With ωB97M-V//r2SCAN+rVV10, we obtain for tricarbonyl(trimethylenemethane)ruthenium adsorbed on a full inhibitor layer of butanethiol (bound by BuSH + OH* → C4H9S* + H2O; 3.3 per nm²), less one molecule per cell, on amorphous HfO2 surface with an OH density of 6.7 nm⁻² (1.19 nm² cell) (remark: not checked against measurements; one patch of a glass that a learned potential made) an adsorption energy for molecular (undissociated) adsorption, negative if favorable of -0.76 eV.